{"formula": "Bi2Ti2O7", "sg": "C2/m", "case": "(110) surface, 11.2 Å film", "xc": "GGA-PBEsol", "electron affinity [eV]": 3.76}
{"formula": "antiperovskite Ba3SnO", "sg": "Pm-3m", "xc": "r2SCAN+D3(BJ)", "formation energy [eV per atom]": -1.67}
{"formula": "hexagonal Ba2Zn2SiSn", "sg": "P-6m2", "xc": "LDA", "remark": "doubtful: it includes the strain energy of another functional's geometry", "formation energy [eV per atom]": -0.42}
{"formula": "PtCuTe4", "sg": "P2/m", "case": "Co substituting for Cu, 1 in 8", "xc": "v2-sregTM", "density of states within about 0.4 eV of the Fermi level [states/eV per atom]": 0.492}
{"formula": "MnAl", "sg": "Pm-3m", "case": "Mg substituting for Al, 1 in 16", "xc": "r²SCAN", "density of states within about 0.4 eV of the Fermi level [states/eV per atom]": 0.498, "spin polarisation near the Fermi level [%]": -37.85, "net spin moment of the cell [μB]": 52.7, "largest spin moment on one atom [μB]": 3.438}
{"formula": "NaCl-type SnSe", "case": "Nb on the Sn site (Nb_Sn), 25% Nb doping", "xc": "GGA-PBEsol", "remark": "doubtful: the moment doesn't fit the electron count, so bands are partly filled on this k-mesh", "net spin moment of the cell [μB]": 2.812, "largest spin moment on one atom [μB]": 2.234}
{"formula": "monoclinic GaAl4P4As (010) surface", "sg": "Cm", "case": "5.8 Å slab", "xc": "HSE06", "ionization energy [eV]": 6.01}
{"formula": "Sr2BiSbV2O10", "sg": "P1", "xc": "GGA-PBEsol", "energy of mixing from SrBiVO5 and SrSbVO5 in the P-1 structure [meV/atom]": -2.745, "hole mass (harmonic mean over directions) [m_e]": 1.920}
{"formula": "tetragonal Zr2CrZn (110) surface", "sg": "P4/mmm", "case": "9.2 Å slab", "xc": "r2SCAN+rVV10", "density of states within about 0.2 eV of the Fermi level [states/eV per atom]": 0.701, "spin polarisation near the Fermi level [%]": -48.66, "largest spin moment on one atom [μB]": 3.359}
{"formula": "monoclinic InSb3STe5", "sg": "Cm", "case": "free-standing 2D crystal, number of layers: 3", "xc": "r2SCAN+D4", "remark": "doubtful", "ionization energy [eV]": 5.20}
{"formula": "Na2ZnPH", "sg": "P21/m", "xc": "HISS", "theoretical smallest direct gap [eV]": 2.819}
{"formula": "monoclinic KCNSe (010) surface", "sg": "P21/c", "case": "11.2 Å slab", "xc": "HSE06", "surface energy [J/m²]": 0.10}
{"formula": "ScRu2Bi", "case": "film with its surfaces parallel to the (110) planes, ca. 9 Å thick, outermost ruthenium exchanged for copper", "xc": "HSE06", "theoretical band gap [eV]": 0.00}
{"formula": "Ti4TaAl5", "sg": "P4/mmm", "case": "(110) surface, 7.9 Å film", "xc": "HISS", "theoretical band gap [eV]": 0.00}
{"formula": "trigonal Sr2In", "sg": "P31m", "case": "neutral vacancy on the In sublattice (V_In) (9-fold site), simulation box of 27 atoms", "xc": "r²SCAN", "density of states within about 0.4 eV of the Fermi level [states/eV per atom]": 0.694}
{"formula": "cubic Na3AuIn2", "sg": "Fd-3m", "case": "neutral antisite Au on the Na sublattice (Au_Na), vs. pure elements, 24 atoms/cell", "xc": "LDA", "remark": "doubtful: it includes the strain energy of another functional's geometry", "formation energy [eV]": 0.67}
{"formula": "tetragonal Zr5Ru", "sg": "P4/mmm", "case": "neutral vacancy on the Ru sublattice (V_Ru), simulation box of 24 atoms", "xc": "HSEsol", "remark": "doubtful: the average over energy may be far from the value at the Fermi level itself, and can even change the other way", "density of states within about 0.4 eV of the Fermi level [states/eV per atom]": 0.912}
{"formula": "orthorhombic Ba3SrNi2H8", "sg": "Amm2", "xc": "HSE06", "volume [Å³ per atom]": 16.4}
{"formula": "monoclinic In5As2Sb3", "sg": "Cm", "xc": "LDA", "remark": "doubtful: it includes the strain energy of another functional's geometry", "formation energy [eV per atom]": -0.12}
{"formula": "cubic Ti3Zn2N", "sg": "P4132", "case": "neutral vacancy on the Ti sublattice (V_Ti), vs. pure elements, 24 atoms/cell", "xc": "GGA-PBEsol", "formation energy [eV]": 2.87}
{"formula": "monoclinic TiWO3 (100) surface", "sg": "C2/m", "case": "10.4 Å slab", "xc": "SCAN+rVV10", "remark": "doubtful: it includes the strain energy of another functional's geometry", "surface energy [J/m²]": 1.54}
{"formula": "trigonal Hf3Zr3C4N2", "sg": "P-3m1", "case": "B on the N site (B_N), 1-in-6 replacement", "xc": "vdW-DF3-opt2", "density of states within about 0.4 eV of the Fermi level [states/eV per atom]": 0.183}
{"formula": "CsScMo2O8", "sg": "P-3m1", "xc": "r²SCAN", "theoretical widest gap near the Fermi level [eV]": 4.126, "theoretical gap between filled and empty levels [eV]": 4.126}
{"formula": "AgCu2Sn4", "case": "film with its surfaces parallel to the (10-11) planes, thickness ≈ 7 Å, indices referred to the ordered cell, Bi substituted for the outermost Sn", "xc": "optB86b-vdW", "density of states within about 0.2 eV of the Fermi level [states/eV per atom]": 0.352}